At the r2SCAN level, BaSrPd2Al4 (Amm2) shows a volume of 24 Å³/atom.